Simulation summary

We ran r²SCAN with semicore states on an In atom (bonded to 5 O at 2.08 to 2.19 Å) in amorphous In-Ga-Zn-O (In:Ga:Zn = 1:3:6) (no defects, quench #2) (remark: such values missed their lab check, which had only other elements; a learned potential made the glass) and found that its ¹¹⁵In quadrupolar coupling constant C_Q is 182 MHz.
When an In atom (bonded to 6 O at 2.15 to 2.25 Å) in amorphous In-Ga-Zn-O (In:Ga:Zn = 4:2:3) (no defects, quench #3) is calculated with r²SCAN with semicore states (remark: such values missed their lab check, which had only other elements; a learned potential made the glass; the sign means little, as η is near 1), the ¹¹⁵In quadrupolar coupling constant C_Q is 102 MHz.